DFT results

At the harmonic transition-state theory on r2SCAN+rVV10//rev-vdW-DF2 level, breakdown of Mo(CO)6 already adsorbed on molybdenum (111) into Mo(CO)5* and CO* (remark: the same calculation in rev-vdW-DF2 missed its lab check on barriers) shows a log10 of the forward rate constant in s⁻¹ (200 °C) of 11.8, a log10 of the forward rate constant in s⁻¹ (300 °C) of 12.0, a log10 of the forward rate constant in s⁻¹ (400 °C) of 12.1, a log10 of the backward rate constant in s⁻¹ (300 °C, per site at unit coverages) of 1.0 and a log10 of the reaction probability per collision from the gas (300 °C) of 0.0.

According to harmonic transition-state theory on RPBE//rev-vdW-DF2, the MoI2(a) + H(a) → MoI(a) + HI(a) step on a β-Mo2N(001) slab with both Mo and N in the terminating layer (remark: the program warned about an electronic state; probably too high; only an estimate, as no saddle converged) has a log10 of the forward rate constant in s⁻¹ (200 °C, per site at unit coverages) of -10.2, a log10 of the forward rate constant in s⁻¹ (300 °C, per site at unit coverages) of -5.9 and a log10 of the forward rate constant in s⁻¹ (400 °C, per site at unit coverages) of -2.9.

According to harmonic transition-state theory on r2SCAN+rVV10//rev-vdW-DF2, the surface reaction CH2C_ads → CHC_ads + H_ads on TiN(100), N/Ti termination (remark: the same calculation in rev-vdW-DF2 missed its lab check on barriers) has a log10 of the forward rate constant in s⁻¹ (200 °C) of -0.4, a log10 of the forward rate constant in s⁻¹ (300 °C) of 2.1, a log10 of the forward rate constant in s⁻¹ (400 °C) of 3.9 and a log10 of the backward rate constant in s⁻¹ (300 °C, per site at unit coverages) of 6.3.

At the harmonic transition-state theory on rev-vdW-DF2 level, CH2C(C)CH* dissociation to CH2C(C)C* + H* at the (0001) surface of ruthenium (remark: this method missed its lab check on barriers) shows a log10 of the forward rate constant in s⁻¹ (200 °C) of 6.7, a log10 of the forward rate constant in s⁻¹ (300 °C) of 7.8, a log10 of the forward rate constant in s⁻¹ (400 °C) of 8.6 and a log10 of the backward rate constant in s⁻¹ (300 °C, per site at unit coverages) of 8.5.

According to harmonic transition-state theory on r2SCAN+rVV10//rev-vdW-DF2, the reaction MoOCl4* + SiH3* → MoOCl3* + SiH3Cl* on Si-terminated hexagonal MoSi2(10-11) (remark: the same calculation in rev-vdW-DF2 missed its lab check on barriers; close to its periodic image, so may depend on the cell's size; only an estimate, as no saddle converged; further bonds break past the saddle) has a log10 of the forward rate constant in s⁻¹ (200 °C, per site at unit coverages) of -8.3, a log10 of the forward rate constant in s⁻¹ (300 °C, per site at unit coverages) of -4.6, a log10 of the forward rate constant in s⁻¹ (400 °C, per site at unit coverages) of -2.1 and a log10 of the backward rate constant in s⁻¹ (300 °C, per site at unit coverages) of -1.3.

At the harmonic transition-state theory on optB88-vdW//rev-vdW-DF2 level, the reaction RhO(Cp)* → Rh(Cp)* + O* on Rh(111) (remark: the same calculation in rev-vdW-DF2 missed its lab check on barriers) shows a log10 of the forward rate constant in s⁻¹ (200 °C) of 11.5, a log10 of the forward rate constant in s⁻¹ (300 °C) of 11.8, a log10 of the forward rate constant in s⁻¹ (400 °C) of 12.0 and a log10 of the backward rate constant in s⁻¹ (300 °C, per site at unit coverages) of 9.1.

According to harmonic transition-state theory on optB88-vdW//rev-vdW-DF2, the reaction SiH2F* → SiHF* + H* on Ir(111) (remark: the same calculation in rev-vdW-DF2 missed its lab check on barriers; the saddle is mainly another motion than the bond's breaking) has a log10 of the forward rate constant in s⁻¹ (200 °C) of 12.0, a log10 of the forward rate constant in s⁻¹ (300 °C) of 12.0, a log10 of the forward rate constant in s⁻¹ (400 °C) of 12.0 and a log10 of the backward rate constant in s⁻¹ (300 °C, per site at unit coverages) of 3.6.

At the harmonic transition-state theory on rev-vdW-DF2 level, the surface reaction Al(C2H5)Cl_ads → Al(C2H5)_ads + Cl_ads on CoAl(110), Al/Co termination (remark: this method missed its lab check on barriers) shows a log10 of the forward rate constant in s⁻¹ (200 °C) of 11.0, a log10 of the forward rate constant in s⁻¹ (300 °C) of 11.2, a log10 of the forward rate constant in s⁻¹ (400 °C) of 11.3 and a log10 of the backward rate constant in s⁻¹ (300 °C, per site at unit coverages) of 9.5.

At the harmonic transition-state theory on r2SCAN+rVV10//rev-vdW-DF2 level, the reaction Al(Me-amd)(C2H5)* → Al(Me-amd)* + C2H5* on Al/Ni-terminated NiAl(110) (Me-amd: N,N'-dimethylacetamidinate) (remark: the same calculation in rev-vdW-DF2 missed its lab check on barriers) shows a log10 of the forward rate constant in s⁻¹ (200 °C) of 4.3, a log10 of the forward rate constant in s⁻¹ (300 °C) of 5.9, a log10 of the forward rate constant in s⁻¹ (400 °C) of 7.0 and a log10 of the backward rate constant in s⁻¹ (300 °C, per site at unit coverages) of 9.6.

At the harmonic transition-state theory on optB88-vdW//rev-vdW-DF2 level, the surface reaction Al(C2H5)3(ads) + RuF5(ads) → Al(C2H5)3F(ads) + RuF4(ads) on Al-terminated RuAl(100) (remark: the same calculation in rev-vdW-DF2 missed its lab check on barriers; a lower minimum lies just before the saddle; only an estimate, as no saddle converged; further bonds break past the saddle) shows a log10 of the forward rate constant in s⁻¹ (200 °C, per site at unit coverages) of 11.6, a log10 of the forward rate constant in s⁻¹ (300 °C, per site at unit coverages) of 11.9 and a log10 of the forward rate constant in s⁻¹ (400 °C, per site at unit coverages) of 12.1.